[HSE06] Ti10Sn7 (P-31m, No. 162), (10-10) slab, 14.1-Å-thick slab: density of states N(E) averaged over approximately E_F ± 0.2 eV = 0.657 states/eV per atom
[PBEsol] Sc4FeBi (C2/c), (001) surface, 5.2 Å film: density of states N(E) averaged over approximately E_F ± 0.2 eV = 0.782 states/eV per atom
[HSE06] Bi2InSbTe6, film, in (010) orientation,, ~10 Å thick, indexed on the ordered crystal's axes, outermost Sb replaced by V: density of states N(E) averaged over approximately E_F ± 0.2 eV = 0.322 states/eV per atom, degree of spin polarisation around E_F = -3.23 %, largest on-site spin moment = 2.690 μ_B
[MS-PBEl] Ba3Ga4Si2 (C2/m, No. 12): density of states N(E) averaged over approximately E_F ± 0.2 eV = 0.441 states/eV per atom
[HSE06] Rh2Ni (P-3m1, No. 164): density of states N(E) averaged over approximately E_F ± 0.2 eV = 0.651 states/eV per atom, degree of spin polarisation around E_F = -19.85 %, largest on-site spin moment = 1.131 μ_B
[rev-vdW-DF2] Ta5W4Ru (P4/mmm, No. 123), (110) slab, 6.8-Å-thick slab: density of states N(E) averaged over approximately E_F ± 0.2 eV = 1.018 states/eV per atom
[r2SCAN+SOC] Hf2VN3 (P-3m1, No. 164), (10-10) slab, 5.4-Å-thick slab (remark: doubtful): density of states N(E) averaged over approximately E_F ± 0.2 eV = 0.289 states/eV per atom
[HSE06] Nb4VC5 (C2/m, No. 12), (110) slab, 8.8-Å-thick slab: density of states N(E) averaged over approximately E_F ± 0.2 eV = 0.262 states/eV per atom
[HSE06] HfNbInC (P-3m1, No. 164), (11-20) slab, 8.1-Å-thick slab: density of states N(E) averaged over approximately E_F ± 0.2 eV = 0.498 states/eV per atom
[PBEsol] CoNi3 (P-6m2, No. 187), (11-20) slab, 6.1-Å-thick slab: density of states N(E) averaged over approximately E_F ± 0.2 eV = 1.536 states/eV per atom, degree of spin polarisation around E_F = -75.61 %, largest on-site spin moment = 1.957 μ_B
[rev-vdW-DF2] La4AsTe3 (R-3m, No. 166), (10-10) slab, 6.4-Å-thick slab: density of states N(E) averaged over approximately E_F ± 0.2 eV = 0.796 states/eV per atom
[r2SCAN+rVV10] ScTi3 (Cmcm), (001) surface, 9.3 Å film: density of states N(E) averaged over approximately E_F ± 0.2 eV = 1.429 states/eV per atom